{"formula": "orthorhombic NiO3Tl", "sg": "Pnma", "xc": "r2SCAN", "calculated density [g/cc]": 9.74, "E_coh [eV atom⁻¹]": 3.95, "Fermi-level density of states [per eV per atom]": 0.12}
{"formula": "cubic Sb2Se3Sn3", "sg": "Pm-3m", "xc": "r2SCAN+rVV10", "calculated density [g/cc]": 6.44, "E_hull (compound itself excluded from the hull) [meV/atom]": 156, "E_coh [eV atom⁻¹]": 3.21, "Fermi-level density of states [per eV per atom]": 0.28}
{"formula": "trigonal Ga2HfS6Zn", "sg": "P-3m1", "xc": "r2SCAN+rVV10", "calculated density [g/cc]": 4.59, "E_hull (compound itself excluded from the hull) [meV/atom]": 58, "E_coh [eV atom⁻¹]": 4.40}
{"formula": "delafossite AgO2Rh", "xc": "r2SCAN", "calculated density [g/cc]": 7.91, "E_coh [eV atom⁻¹]": 4.22}